{"compound": "monoclinic HfO2", "system": "strontium at the hafnium position, N↑ − N↓ equivalent to 2 μB at q = +2 and 1 μB at q = +1, higher-lying local minimum at q = +2", "method": "DD-r2SCAN", "remark": "from an extrapolated curve; such values missed their lab check", "relaxation energy (charge +2, from the geometry of charge +1) [eV]": 1.17, "Huang Rhys factor (charge +2, from the geometry of charge +1)": 39}
{"compound": "InGaZnO4 in the amorphous phase", "system": "O atom (neighbours Zn at 1.85 Å (which has 3 O), Zn at 1.97 Å (5 O), In at 2.09 Å (5 O); 2.97 Å from the defect) at an O vacancy (charge +2; the missing O was bonded to 2 In, 1 Ga and 1 Zn; nearest metals Zn at 2.5 Å, In at 2.5 Å, Ga at 2.7 Å, In at 2.8 Å and Zn at 3.1 Å)", "method": "HSE06 ΔSCF on r2SCAN geometries", "remark": "not checked against measurements; a learned potential made the glass; without the cell's charged background, about 0.2 eV higher per unit of positive charge", "core-level O 1s binding-energy shift (relative to its element's mean in the defect-free film) [eV]": -0.33}
{"compound": "gaseous MgCl(SH)", "system": "name: chloro(sulfanyl)magnesium", "method": "ωB97X-D3(BJ)", "zero-point energy [eV]": 0.274}
{"compound": "zinc-blende InAs", "space_group": "#216", "system": "potassium at the indium position, Δμ_i = 0 for all elements, relative to the elemental phases", "method": "rev-vdW-DF2 with HSE06 band edges", "remark": "not converged with the cell's size; not checked against measurements", "formation energy with Fermi level in mid gap [eV]": 1.69, "most stable charge with Fermi level in mid gap [e]": 0.00}
{"compound": "anatase TiO2", "space_group": "I41/amd", "system": "N on O's site, charge +2, spin 1/2, about Cs symmetry, nucleus: O with 3 Ti at 1.90 to 1.98 Å, 2.69 Å from the atom with the most spin, mean of 2 alike", "method": "r2SCAN on HSE06 geometries", "remark": "this charge is never the stable one; in a test radical the isotropic part was over 25% off the all-electron value", "isotropic ¹⁷O hyperfine coupling a [MHz]": -5.72, "axial ¹⁷O hyperfine coupling b (A∥ = a + 2b) [MHz]": -3.08}
{"compound": "(0001)-oriented α-quartz (SiO2) with surface fluorine at an areal density of 9.7 atoms/nm²", "system": "etch step (*O)SiF3 + HF(g) → *OH + SiF4(g) (HF breaking the last Si-O back bond; once the site has reacted with 1 HF), 1.44 nm² surface cell", "method": "HSE06-D3(BJ)//r2SCAN+rVV10", "remark": "r2SCAN+rVV10 missed its lab check on barriers", "activation barrier (from the adsorbed state) [eV]": 1.21, "transition-state energy (relative to the separated reactants) [eV]": 0.97, "reverse barrier (from the adsorbed products) [eV]": 1.46}
{"compound": "reaction TaCp(CO)* → Ta(Cp)* + CO* on Si-terminated TaSi2(10-12)", "method": "harmonic transition-state theory on rev-vdW-DF2", "remark": "this method missed its lab check on barriers", "log10 of the backward rate constant in s⁻¹ (300 °C, per site at unit coverages)": 6.8}
{"compound": "Ru(PhEt)(chd) adsorbed on Ru(0001) precovered with 5.0 O per nm²", "system": "1.59 nm² cell, PhEt: ethylbenzene, chd: 1,3-cyclohexadiene", "method": "rev-vdW-DF2", "net Bader charge on the adsorbate [e]": 0.15, "work function change on adsorption [eV]": -1.46, "highest harmonic wavenumber of the adsorbate [cm-1]": 3085}
{"compound": "diamond-cubic Ge", "space_group": "Fd-3m", "system": "Cl migration by the interstitial mechanism, path: the lowest for long-range travel, charge +1", "method": "DD-r2SCAN", "remark": "a rival form or path lies close; the same calculation in r2SCAN missed its lab check", "migration volume (positive if pressure raises the barrier) [Å³]": 3.5, "slope of the migration barrier with tensile biaxial strain in the (001) plane (minimum over orientations) [meV/%]": -44, "slope of the migration barrier with tensile biaxial strain in the (001) plane (maximum over orientations) [meV/%]": 25, "slope of the migration barrier with tensile strain under uniaxial stress along [110] (minimum over orientations) [meV/%]": -61, "slope of the migration barrier with tensile strain under uniaxial stress along [110] (maximum over orientations) [meV/%]": 41}
{"compound": "TaN(10-11) surface reaction Ta(NH)F2* → Ta(NH)F* + F* (ε phase, N-terminated slab)", "method": "RPBE//rev-vdW-DF2", "remark": "this method puts whole depositions too far uphill", "reaction energy (each species adsorbed separately) [eV]": -0.37}
{"compound": "otherwise H-passivated Si(001)-2×1 surface with rebonded SB steps", "system": "reaction GeH3SiH3(g) → GeH3* + SiH3* (dissociative adsorption) at two neighbouring rebonded atoms at a step's foot (bare Si and bare Si), 4.73 nm² surface cell", "method": "HSE06-D3(BJ)//r2SCAN+rVV10", "remark": "r2SCAN+rVV10 missed its lab check on barriers", "activation barrier (from the adsorbed state) [eV]": 0.18, "transition-state energy (relative to the separated reactants) [eV]": -0.47, "overall barrier (largest rise from any state to a later one) [eV]": 0.18}
{"compound": "surface-fluorinated α-Al2O3(0001), 10.2 F nm⁻²", "system": "reaction Al* + F* + Zn(C2H5)2(g) → Al(C2H5)* + ZnF(C2H5)(g) at a top Al atom (originally bonded to 3 F and 3 O), rebuilt surface, 1.37 nm² simulation cell", "method": "rev-vdW-DF2//r2SCAN+rVV10", "remark": "not checked against measurements; a state may be metastable; the starting site has a lower form; the surface has many rebuilt forms, and lower ones may exist", "reaction energy of the ligand's uptake [eV]": 0.49}
{"compound": "amorphous ternary oxide containing indium and zinc in a mole ratio of 1 to 5", "system": "O atom (bonded to 2 In and 2 Zn; 2.76 Å from the defect) at an O vacancy holding two H (charge 0; as two H on metals; the missing O was bonded to 3 In; nearest metals In at 2.0 Å, In at 2.3 Å, In at 2.8 Å, Zn at 3.5 Å and Zn at 3.6 Å)", "method": "HSE06 on r2SCAN geometries", "remark": "such values missed their lab check; a learned potential made the glass", "quadrupole coupling C_Q of ¹⁷O [MHz]": 1.67}
{"compound": "amorphous InGaZnO_x (In/Ga/Zn molar ratio 3/1/1)", "system": "Ga atom (bonded to 5 O at 1.85 to 2.16 Å), defect-free, melt-quenched sample 2", "method": "r2SCAN meta-GGA", "remark": "such values missed their lab check; a learned potential made the glass", "quadrupole coupling C_Q of ⁷¹Ga [MHz]": -16.3, "field-gradient asymmetry η": 0.79}
{"compound": "cubic TiN", "space_group": "#225", "system": "isotropic in-plane tensile strain, (110) orientation, out-of-plane lattice spacing optimized", "method": "DFT (PBEsol)", "mean in-plane true stress (at 0.8% biaxial strain) [GPa]": 4.93, "mean in-plane true stress (at 2% biaxial strain) [GPa]": 11.7, "mean in-plane true stress (at 4% biaxial strain) [GPa]": 21.6, "mean in-plane true stress (at 6% biaxial strain) [GPa]": 30.0, "mean in-plane true stress (at 8% biaxial strain) [GPa]": 37.4}
{"compound": "gaseous FeCl2⁺", "system": "sextet, cation of: iron dichloride", "method": "ωB97X-D3(BJ)", "Hirshfeld charge on the Fe atom [e]": 0.87, "Hirshfeld charge on each Cl atom [e]": 0.07, "Hirshfeld spin population on the Fe atom": 4.10, "Hirshfeld spin population on each Cl atom": 0.45}
{"compound": "shorted FeCAP made of (001)-oriented Pca21 Hf0.5Zr0.5O2 and W(110) electrodes", "system": "8 cation planes thick, ordered alloy, bcc W strained to fit the film, single domain, polarization counted from cubic fluorite, with Si in place of all the outermost cations at its top interface, polarized away from the top interface", "method": "TASK on r2SCAN+rVV10 geometries", "remark": "not checked against measurements; an interface reacted", "out-of-plane electric field in the film (negative if it opposes the polarization) [MV/cm]": 2.0}
{"compound": "2H-WSe2", "system": "hydrogen at the selenium position", "method": "r2SCAN+rVV10", "remark": "the spin is unsure", "unpaired electrons (charge +1)": 0.0, "unpaired electrons (charge 0)": 1, "local moment on the H atom (charge 0, in its PAW sphere) [μB]": -0.01}
{"compound": "orthorhombic Ta3N5", "space_group": "#63", "system": "hydrogen at an interstitial site, Δμ_i = 0 for all elements, relative to the elemental phases", "method": "r2SCAN with HSE06 band edges", "remark": "a lower state may be missing; not checked against measurements", "formation energy with Fermi level in mid gap [eV]": -0.41, "most stable charge with Fermi level in mid gap [e]": 1}
{"compound": "3C-SiC", "space_group": "F-43m", "system": "interstitial W", "method": "r2SCAN meta-GGA", "remark": "the spin is unsure; a lower state may be missing", "unpaired electrons (charge +4)": 0.0, "unpaired electrons (charge +3)": 1, "unpaired electrons (charge +1)": 1, "unpaired electrons (charge 0)": 0.0, "local moment on the W atom (charge +3, in its PAW sphere) [μB]": 0.58, "local moment on the W atom (charge +1, in its PAW sphere) [μB]": 0.44}
{"compound": "the aqueous cleavage of the Ge-O bond of GeH2(SiH3)-OH (a cluster model of SiGe) by H3PO4", "system": "3 further explicit waters, etchant at 1 mol/L, associative path", "method": "LC-ωPBE-D3(BJ)/SMD//B3LYP-D4", "remark": "this method missed its lab check", "Gibbs energy barrier at 25 °C (largest rise from the reactants or any minimum reached first) [kJ/mol]": 45.0, "log10 of the Eyring rate per bond in s⁻¹ (25 °C, 1 mol/L of etchant)": 4.9}
{"compound": "CH3NH(ads) on Mo5Si3(110) with Si termination", "method": "rev-vdW-DF2", "shortest bond from adsorbate N to surface Mo [Å]": 2.15, "C-H bond length within the adsorbate [Å]": 1.10, "C-N bond length within the adsorbate [Å]": 1.47, "N-H bond length within the adsorbate [Å]": 1.02}
{"compound": "gas-phase dissociative ionization e⁻ + SiEtCl3 → SiCl3 + C2H5⁺ + 2 e⁻", "method": "PBE0-D3(BJ)//ωB97X-D3(BJ)", "remark": "not checked against measurements", "thermochemical threshold energy at 0 K [eV]": 11.86}
{"compound": "Pt(111) at a terrace loading of 3.7 Cl/nm²", "system": "etch step *PtCl2 + *Cl → PtCl3(g) (the Pt is an adatom, and takes Cl from the terrace), 1.07 nm² surface cell", "method": "r2SCAN+rVV10", "remark": "its electronic state is in doubt; the open-shell product is less sure", "zero-point correction to the reaction energy (to the separated products) [eV]": -0.03}